The (010) surface of orthorhombic Y₂W₃O₁₂ was studied in r2SCAN, where its ionisation energy equals 8.2 eV.
As12 Mg20 Si1 (Im3̄) was studied in HSE06, where its calculated bandgap equals 1.4 eV.